Computed values

The initial uptake of (tert-butyl)phosphine with no inhibitor on unpassivated Si(100) with a p(2×2) asymmetric-dimer structure compared to a-HfO$_{2}$ with 6.7 OH sites per square nanometer (p$_{precursor}$ = 10 Pa) was studied in transition-state theory on optB88-vdW//r2SCAN+rVV10 (no better than guessing on published processes) (remark: r2SCAN+rVV10 missed its lab check on sticking probabilities; first steps on ideal surfaces, not a film's selectivity; one patch of a glass that a learned potential made; the limits are for a further step that takes 1 s or no time; this approach missed its lab check on selectivity; uptake on bare Si may be too low), where its lower limit of the log10 uptake rate ratio (bare Si/HfO$_{2}$) at 400 °C equals 3.5, its lower limit of the log10 uptake rate ratio (bare Si/HfO$_{2}$) at 500 °C equals 2.2, its lower limit of the log10 uptake rate ratio (bare Si/HfO$_{2}$) at 600 °C equals 2.0, its log10 uptake rate ratio (bare Si/HfO$_{2}$, 400 °C, upper bound) equals 14.2, its log10 uptake rate ratio (bare Si/HfO$_{2}$, 500 °C, upper bound) equals 13.0 and its log10 uptake rate ratio (bare Si/HfO$_{2}$, 600 °C, upper bound) equals 12.1.